DFT results

Cd4S3Te [P-4m2] was studied in PET-OMat-S (machine-learned potential), where its B0 equals 48 GPa.
Within r²SCAN, NbMn4Cd [F-43m] (remark: without LO-TO splitting) is found to have an ω_max(Γ) of 399 cm-1.